First-principles data

Compound, Space group, Functional, Screening parameter μ [Å⁻¹]
Na2BaBi3TcO13, P-3, a fit to the RPA's screening (on r2SCAN's bands), 1.28
monoclinic LiBTeO5, P21/c, a fit to the RPA's screening (on r2SCAN's bands), 1.44
TiS3, P21/m, a fit to the RPA's screening (on r2SCAN's bands), 1.34
Na2Ba5Mg3H18, R-3, a fit to the RPA's screening (on r2SCAN's bands), 1.17